- LiO$_{8}$ (space group Cm): LDA cell volume per atom 9 Å^3/atom
- Pd3WS3Se2 (space group Cm): r2SCAN volumetric mass density 7.281 g cm⁻³, ⟨d$_{NN}$⟩ 2.405 Å, lattice parameter a 11.93 Å, unit-cell parameter b 3.259 Å, cell parameter along the c axis 8.910 Å, angle β between the conventional lattice vectors a and c 94.58 deg